| Formula | Symmetry | System | Method | Remark | Result |
|---|---|---|---|---|---|
| Fe2CoPt | P4mm, #99 | - | DFT-PBE | doubtful: it includes the strain energy of another functional's geometry | formation energy per atom -0.1 eV/atom |
| FePtNi6 | P4/mmm, #123 | - | DFT-PBEsol | - | formation energy per atom -0.1 eV/atom |
| TiVS2Se2 | P3m1 | - | PBE+D3(BJ) | - | magnetic moment per atom 0.1 μB/atom |
| K4SbTaO6 | P3, #143 | -1.5% [0001] uniaxial strain | DFT-PBE | - | avg. transverse strain εT 0.028 % |
| BaTaS3 | P63/mmc, #194 | in the BaTiS3 lattice | DFT-PBEsol | - | electronic DOS in a window of about ±0.2 eV centered on the Fermi energy 0.306 states/eV per atom |
| Al6AsP2Sb3 | Cm, #8 | -0.8% [001] uniaxial strain | DFT-PBE | - | V/N 26 Å^3/atom |
| Ti2SiO6 | C2, #5 | -2% [001] uniaxial strain | AM05 | - | calculated electronic band gap 3.6 eV |
| MoSTe | - | nanosheet, uniaxially strained by -2% along a shortest lattice vector | DFT-r2SCAN | - | hole conductivity effective mass (directional harmonic mean) 5.665 m_e; E_strained − E_unstrained 4.612 meV atom⁻¹; 2D uniaxial stress σ (positive in tension) -2.306 N/m |